glassy GeSe, reaction Ge-Se + HCl → Ge-Cl + H-Se of one molecule with one Ge-Se bond, at one 2.4 Å bond picked as typical, with the attacked Ge bonded to 2 Se and 2 Ge, and the leaving Se to 2 Ge at an angle of 96° to the bond, in the product by r2SCAN+rVV10 (remark: a learned potential made the glass; the attacked bond doesn't fully break) → Bader charge of the attacked Ge 0.63 e, Bader charge of the leaving Se -0.10 e, Bader charge of the molecule's Cl -0.60 e, Bader charge of the transferred H -0.05 e